As measured, As2Se3 (phase not stated) has an electron mass of 0.36 m_e. With DFT-LDA, we obtain for arsenic(III) selenide (As2Se3) in P-3m1 (remark: doubtful: the gap is so narrow that the bands may be inverted) a conduction-band effective mass of 0.10 m_e.
Calculations on a neutral S-on-Se antisite (site 4 of 4) in W3VS4Se4 in Cm (24-atom cell) with rev-vdW-DF2 yield a near-Fermi-level density of states (DOS, window half-width ≈ 0.4 eV) of 0.308 states/eV per atom.